Within r²SCAN, a neutral nitrogen interstitial (Nᵢ) in orthorhombic Mo6 Ta5 W1 in No. 71 (24-site supercell) is found to have a maximum change in position of a host atom of 0.287 Å. orthorhombic Al2 In1 N1 P2(100) surface in No. 44 (slab thickness = 7.5 Å) was studied in HSE12s, where its CBM depth below vacuum equals 3.62 eV. Within r²SCAN, rhombohedral Co1 Ir1 Ni2 Sc4 in No. 166 is found to have a density of electronic states g(E) within roughly 0.4 eV on either side of the Fermi level of 0.598 states/eV per atom. Within PET-OMat-S (machine-learned potential), monoclinic Mg6 S1 Se4 Te1 in No. 12 is found to have a bulk modulus K of 58 GPa. Within DFT-LDA, a tin-on-phosphorus substitution (Sn_P) in hexagonal Au1 Ba1 P1 in No. 194 (doped with 25% tin) is found to have a density of electronic states g(E) within roughly 0.4 eV on either side of the Fermi level of 0.278 states/eV per atom. Within GFN1-xTB (tight binding), rhombohedral C5 Si4 W1 in No. 160 is found to have a density of electronic states g(E) within roughly 0.4 eV on either side of the Fermi level of 0.247 states/eV per atom, a GH of 106.3 GPa, a VRH Young's modulus of 269.4 GPa, a C11 of 335.4 GPa, a C12 of 119.0 GPa and a C13 of 104.7 GPa. triclinic Co3 Ni1 Pt4 Se16 in No. 1 was studied in rVV10, where its density of electronic states g(E) within roughly 0.4 eV on either side of the Fermi level equals 0.411 states/eV per atom and its ΔE_mix vs. P1 CoPtSe₄ and P1 NiPtSe₄ equals -3.982 meV atom⁻¹. Within GGA-PBEsol, a gallium-on-tin substitution (Ga_Sn) in hexagonal Ca1 Ni4 Sn2 Sr1 in No. 187 (sublattice concentration 1/8) is found to have an energy of substitution of 0.09 eV. Within r²SCAN, an antimony-on-copper substitution (Sb_Cu) in chalcopyrite copper gallium disulfide in No. 122 (sublattice concentration 1/8) is found to have an energy of substitution of 3.43 eV. Within r²SCAN+rVV10, neutral interstitial chlorine (Clᵢ) in β-technetium(III) chloride (32-site supercell) is found to have a maximum change in position of a host atom of 0.965 Å. A titanium-on-molybdenum substitution (Ti_Mo) in hexagonal C1 Mo1 N1 Nb1 in No. 187 (sublattice concentration 1/8) was studied in r²SCAN, where its energy of substitution equals -1.70 eV. Within HSE, a neutral Ba vacancy in Ba2CuWO6 in I4/mmm (30-atom cell) is found to have a computed HOMO-LUMO energy gap ΔEHL of 0.000 eV, a total magnetic moment per cell of 1.002 Bohr magnetons and a largest on-site spin moment of 0.705 Bohr magnetons. monoclinic Ge1 Mg2 O8 Sn2(100) surface in No. 12 (slab thickness = 5.0 Å) was studied in GGA-PBEsol, where its E_vac − E_VBM equals 7.14 eV. Within r²SCAN, a neutral palladium-on-platinum antisite defect (Pd_Pt) (site 1 of 2) in rhombohedral Au1 Ba6 Pd1 Pt2 in No. 146 (supercell size: 30 atoms, reference: pure elements) is found to have an energy of formation of 0.73 eV. monoclinic As3 Cd2 P1 Pb2 in No. 5 was studied in HSE, where its volume per atom equals 29.1 Å³/atom. Within GGA-PBEsol, cubic Cu3 Ni1 Se4 in No. 215 is found to have a volume per atom of 19.0 Å³/atom.